Computed values

formula	space group	theory	remark	result
NaH2I	P21/m	r²SCAN+D4	doubtful	directionally averaged hole effective mass (harmonic mean) 1.304 m_0
Cl6Cs2GeZn	Fm-3m, No. 225	PBEsol+D3(BJ)	-	directionally averaged hole effective mass (harmonic mean) 0.589 m_0
Ga5P4As	R3m	LDA	-	directionally averaged hole effective mass (harmonic mean) 0.189 m_0
Al2Ir3Mn3Ta3Tl	Imm2, No. 44	r²SCAN	-	directionally averaged hole effective mass (harmonic mean) 0.393 m_0; maximum phonon frequency at Γ (simulation cell) 325.8 cm-1; excess enthalpy over a mechanical mixture of F-43m TaMnIrAl and F-43m TaMnIrTl 7.400 meV atom⁻¹
ordered Zn0.5Cd0.5P2	Pc, No. 7	BEEF-vdW	-	directionally averaged hole effective mass (harmonic mean) 0.610 m_0; maximum phonon frequency at Γ (simulation cell) 452.1 cm-1; excess enthalpy over a mechanical mixture of Pna21 CdP2 and Pna21 ZnP2 15.51 meV atom⁻¹
C4Hf2SiTi	P3m1, No. 156	SCAN+rVV10	doubtful	directionally averaged hole effective mass (harmonic mean) 3.269 m_0
ordered Ba0.25Sr0.25Ca0.5I2	Immm, No. 71	r²SCAN	-	directionally averaged hole effective mass (harmonic mean) 1.517 m_0; maximum phonon frequency at Γ (simulation cell) 179.6 cm-1; excess enthalpy over a mechanical mixture of Cmmm SrCaI4 and Cmmm BaCaI4 1.816 meV atom⁻¹
Hf3SSe5	P31m	rVV10	-	directionally averaged hole effective mass (harmonic mean) 0.471 m_0; G_VRH 23.34 GPa; Hill Young's modulus EH 57.59 GPa; elastic constant C11 115.5 GPa; elastic constant C12 24.01 GPa; elastic constant C13 11.06 GPa
ordered Al0.5In0.5OCl	Pmm2, No. 25	optB88-vdW	-	directionally averaged hole effective mass (harmonic mean) 1.565 m_0
As4Ba3Cu2Mg2	P-3m1, No. 164	r²SCAN	-	directionally averaged hole effective mass (harmonic mean) 0.168 m_0
TlNbO3	R3m	GGA-PBEsol	-	directionally averaged hole effective mass (harmonic mean) 0.481 m_0; elastic constant C11 197.0 GPa; elastic constant C12 83.25 GPa; elastic constant C13 57.06 GPa; elastic constant C33 192.5 GPa
ordered Hg0.2Zn0.8S0.2Se0.8	I-4m2, No. 119	r²SCAN	-	directionally averaged hole effective mass (harmonic mean) 0.278 m_0